DFT results

the gas-phase dissociative ionization e⁻ + CHBr → CH⁺ + Br + 2 e⁻ was studied in r2SCAN-D4//ωB97X-D3(BJ) (remark: a ground state's spin is unsure), where its thermochemical onset at 0 K equals 14.61 eV.